## CoBr3 (C2/m, #12), keeping the IrBr3 lattice
r²SCAN+rVV10 results
remark: without LO-TO splitting
top optical phonon: 289 cm⁻¹

## LiLaTe2 (P3m1, #156)
DFT-PBEsol results
remark: without LO-TO splitting
top optical phonon: 317 cm⁻¹

## ordered Mg0.5Cd0.5Se0.5S0.5 (Pmm2, #25), -0.75% (001) biaxial strain
PET-OMAD-S (machine-learned potential) results
remark: without LO-TO splitting
top optical phonon: 268 cm⁻¹

## Zr4CoAg (P4/mmm, #123)
DFT-HSE06 results
remark: without LO-TO splitting
top optical phonon: 226 cm⁻¹